Calculated properties

homoepitaxial Ir adatom on Ir(111) under 1.5% biaxial compressive strain
functional: r2SCAN+rVV10
shortest distance to an Ir atom at the most stable adsorption site: 2.47 angstrom
height h at the preferred adsorption site, above the top atom of the clean surface: 1.98 angstrom
Bader charge in the ground-state adsorption site: -0.05 e
adatom spin moment magnitude (Hirshfeld) at the preferred adsorption site: 0.77 μ_B
E<sub>hcp</sub> − E<sub>fcc</sub>: 0.017 eV